DFT results

formula & symmetry & system & functional & remark & energy relative to the P3m1 ordering with 25% unlike pairs [meV atom⁻¹] \\
\hline
GaAlN2 & P3m1 & P3m1 order with 38% unlike pairs & PET-OMAD-S (machine-learned potential) & - & -0.017 \\
TiSiC$_{2}$ & P6$_{3}$mc, no. 186 & - & SevenNet-l3i5 (machine-learned potential) & - & 52.29 \\
NbMoCN & Pmn2$_{1}$, no. 31 & - & SevenNet-l3i5 (machine-learned potential) & - & -2.710 \\
ordered InP$_{0.5}$Sb$_{0.5}$ & P3m1, no. 156 & 12% unlike-species pairs, P3m1 ordering & r2SCAN meta-GGA & - & -2.332 \\
InGaN2 & P3m1 & P3m1 order with 12% unlike pairs & GFN1-xTB (tight binding) & - & 16.74 \\
PtSSe & P$\bar{3}$m1, no. 164 & 25% unlike-species pairs, P$\bar{3}$m1 ordering & MACE-MPA-0 (machine-learned potential) & doubtful: it includes the strain energy of another functional's geometry & -4.897 \\
ordered ZnSe$_{0.5}$S$_{0.5}$ & P3m1, no. 156 & 12% unlike-species pairs, P3m1 ordering & AM05 & doubtful: it includes the strain energy of another functional's geometry & -0.201 \\
ordered Sn$_{0.5}$Si$_{0.5}$C & P3m1, no. 156 & 12% unlike-species pairs, P3m1 ordering & DFT (PBEsol) & - & 6.371 \\
HfSSe & P$\bar{3}$m1, no. 164 & 38% unlike-species pairs, P$\bar{3}$m1 ordering & MACE-MPA-0+D3(BJ) (machine-learned potential) & - & -8.134 \\
ordered GaTe$_{0.25}$Se$_{0.5}$S$_{0.25}$ & P3m1, no. 156 & 0% unlike-species pairs, P3m1 ordering & PBE+D3(BJ) & - & -0.285 \\
ordered InTe$_{0.25}$Se$_{0.5}$S$_{0.25}$ & P3m1, no. 156 & 12% unlike-species pairs, P3m1 ordering & PBE0 & doubtful: it includes the strain energy of another functional's geometry & 0.359 \\
CdZnS2 & P3m1 & P3m1 order with 12% unlike pairs & r2SCAN meta-GGA & - & 0.046 \\
ordered Mg$_{0.375}$Zn$_{0.625}$O & P3m1, no. 156 & 38% unlike-species pairs, P3m1 ordering & DFT (PBEsol) & - & -2.175 \\
HfSiC$_{2}$ & P3m1, no. 156 & 12% unlike-species pairs, P3m1 ordering & MACE-MPA-0 (machine-learned potential) & - & -73.99 \\
In4Te2SeS & P3m1 & P3m1 order with 0% unlike pairs & PBE+D3(BJ) & - & -1.571 \\
ordered In$_{0.5}$Al$_{0.5}$N & P3m1, no. 156 & 12% unlike-species pairs, P3m1 ordering & DFT (PBE) & - & -0.168 \\